First-principles data

[r2SCAN meta-GGA] CaC2As2 [Pm]: theoretical density = 4.02 g/cm^3, decomposition energy (negative if stable) = 52 meV/atom, E_coh = 5.09 eV per atom, DOS at the Fermi level = 0.11 per eV per atom
[r2SCAN+rVV10] Fe2SBr2 [C2/m]: theoretical density = 4.50 g/cm^3, decomposition energy (negative if stable) = 19 meV/atom, E_coh = 3.79 eV per atom, DOS at the Fermi level = 0.26 per eV per atom
[r2SCAN meta-GGA] Y2Sr2CP2 [P4mm]: theoretical density = 3.52 g/cm^3, decomposition energy (negative if stable) = 29 meV/atom, E_coh = 4.85 eV per atom, DOS at the Fermi level = 0.15 per eV per atom
[r2SCAN meta-GGA] SrK3F5 [Cmc2_1]: theoretical density = 3.23 g/cm^3, decomposition energy (negative if stable) = 25 meV/atom, E_coh = 4.31 eV per atom
[r2SCAN meta-GGA] CdPt2Ni [P4/mmm]: theoretical density = 15.45 g/cm^3, decomposition energy (negative if stable) = 93 meV/atom, E_coh = 4.45 eV per atom, DOS at the Fermi level = 0.61 per eV per atom
[r2SCAN+rVV10] BiAl2Rh2 [Pmma]: theoretical density = 9.14 g/cm^3, decomposition energy (negative if stable) = 51 meV/atom, E_coh = 5.21 eV per atom, DOS at the Fermi level = 0.36 per eV per atom
[r2SCAN meta-GGA] FeTh4C3 [Amm2]: theoretical density = 10.90 g/cm^3, E_coh = 6.58 eV per atom, DOS at the Fermi level = 0.622 per eV per atom
[r2SCAN+rVV10] Bi3Sn2Sc [P-3m1]: theoretical density = 8.40 g/cm^3, E_coh = 3.23 eV per atom, DOS at the Fermi level = 0.744 per eV per atom
[r2SCAN meta-GGA] V3O4 [P2/c]: theoretical density = 5.02 g/cm^3, decomposition energy (negative if stable) = 45 meV/atom, E_coh = 6.13 eV per atom
[r2SCAN+U] CoSnO3 [P63mc]: theoretical density = 6.39 g/cm^3
[r2SCAN meta-GGA] InSc2N2 [Pmmn]: theoretical density = 5.30 g/cm^3, decomposition energy (negative if stable) = 31 meV/atom, E_coh = 5.72 eV per atom, DOS at the Fermi level = 0.13 per eV per atom
[r2SCAN+rVV10] TiMg3Se5 [P2_1/m]: theoretical density = 4.48 g/cm^3, decomposition energy (negative if stable) = 24 meV/atom, E_coh = 4.05 eV per atom, DOS at the Fermi level = 0.03 per eV per atom
[r2SCAN meta-GGA] Ti6AsSe8 [R-3]: theoretical density = 5.03 g/cm^3, decomposition energy (negative if stable) = 81 meV/atom, E_coh = 4.65 eV per atom, DOS at the Fermi level = 0.51 per eV per atom
[r2SCAN+rVV10] PtRh2Se5 [P-1]: theoretical density = 8.46 g/cm^3, decomposition energy (negative if stable) = 19 meV/atom, E_coh = 4.38 eV per atom, DOS at the Fermi level = 0.11 per eV per atom
[r2SCAN meta-GGA] TaAlO4 [I4_1md]: theoretical density = 7.30 g/cm^3, decomposition energy (negative if stable) = 42 meV/atom, E_coh = 6.99 eV per atom; vs experimental value: TaAlO4 (alumotantite, Pbcn): density 7.47 g/cm³
[DFT (PBEsol)] BaAs2O6 [P4_132]: theoretical density = 5.39 g/cm^3, decomposition energy (negative if stable) = 59 meV/atom
[r2SCAN meta-GGA] In4C3PH11F12 [Cm]: theoretical density = 3.53 g/cm^3, decomposition energy (negative if stable) = 30 meV/atom, E_coh = 3.86 eV per atom
[r2SCAN meta-GGA] NiMnYSi2 [P4/nmm]: theoretical density = 5.43 g/cm^3, decomposition energy (negative if stable) = -5 meV/atom, E_coh = 5.02 eV per atom, DOS at the Fermi level = 0.39 per eV per atom
[HSE06 hybrid DFT] LiNd2OsO6 [P21/c]: theoretical density = 7.97 g/cm^3, decomposition energy (negative if stable) = -34 meV/atom
[r2SCAN meta-GGA] HfZn4N4 [C2/m], spin polarization neglected: theoretical density = 7.37 g/cm^3, E_coh = 3.99 eV per atom
[r2SCAN meta-GGA] Ti2GeSi [Pmc21]: theoretical density = 5.32 g/cm^3, decomposition energy (negative if stable) = 29 meV/atom, E_coh = 5.18 eV per atom, DOS at the Fermi level = 0.21 per eV per atom
[r2SCAN meta-GGA] BaHfWO6 [P-1]: theoretical density = 6.84 g/cm^3, decomposition energy (negative if stable) = 42 meV/atom, E_coh = 6.85 eV per atom
[r2SCAN meta-GGA] MgBeO2 [Cmc21]: theoretical density = 3.22 g/cm^3, decomposition energy (negative if stable) = 110 meV/atom, E_coh = 5.66 eV per atom
[r2SCAN meta-GGA] zavaritskite (BiOF) [P4/nmm]: theoretical density = 9.31 g/cm^3, decomposition energy (negative if stable) = -23 meV/atom, E_coh = 3.94 eV per atom; vs experimental value: density 9.1 g/cm³ (E0_1 type)